F$_3$Na$_2$Rb in Immm was studied in RPA@r²SCAN (remark: doubtful: it includes the strain energy of another functional's geometry), where its energy of formation equals -2.90 eV/atom.

NiPtY in Imma was studied in MACE-MPA-0 (machine-learned potential), where its energy of formation equals -0.85 eV/atom.

Sn6SiS6O2 in Imm2 was studied in rVV10, where its energy of formation equals -0.84 eV/atom.

Within PBEsol, In4NP2Bi in P3m1 is found to have an energy of formation of 0.11 eV/atom.

Within PBEsol, BaCa3Se4 in Cmmm is found to have an energy of formation of -2.01 eV/atom.

ordered Ba$_2$SnSe$_{0.5}$S$_{3.5}$ in P1 was studied in PBEsol+D3(BJ) (remark: doubtful: it includes the strain energy of another functional's geometry), where its energy of formation equals -1.55 eV/atom.

Within PBEsol, BaIrF6 in R-3m is found to have an energy of formation of -2.45 eV/atom.

Within rVV10, AgLu$_2$Pd in P4/mmm is found to have an energy of formation of -0.61 eV/atom.

H$_4$Rb$_4$SSe$_2$Te in Cm was studied in optB88-vdW, where its energy of formation equals -0.74 eV/atom.

Within HSE06, WGa in Cmcm is found to have an energy of formation of 0.29 eV/atom.

AlGeMo in P3$_2$12 was studied in PBEsol, where its energy of formation equals -0.32 eV/atom.

Within r2SCAN, K$_2$PbSb$_2$ in Ibam is found to have an energy of formation of -0.37 eV/atom.